{"formula": "MgNiPtSc", "sg": "F-43m", "xc": "DFT (r2SCAN)", "elastic constant (C11) [GPa]": 142, "elastic constant (C12) [GPa]": 116, "elastic constant (C44) [GPa]": 62.8}